First-principles data

HSE06 predicts that a Si atom (bonded to 3 O at 1.55 to 1.56 Å; 0.0 Å from the defect's centre; 5.6 Å into the amorphous SiO2 from the interface) at a Si dangling bond (backed by three O) (charge +1; 5.6 Å into the amorphous SiO2 from the interface) in a stack of (001) silicon with a nitrided SiO2 dielectric (remark: one small model of the interface) has an IAO atomic charge of silicon in the electronic ground state of 1.91 e.
HSE06 gives a Si atom (bonded to 3 C at 1.81 to 1.82 Å; 0.0 Å from the defect's centre; 1.1 Å into the 4H-SiC from the interface at the Si face (0001) of 4H-SiC) at a Si dangling bond (backed by three C) (charge +1; 1.1 Å into the 4H-SiC from the interface at the Si face (0001) of 4H-SiC) in a stack of N-incorporated SiO2 on the polar surfaces of 4H-SiC (remark: one small model of the interface) an IAO atomic charge of silicon in the electronic ground state of 1.19 e.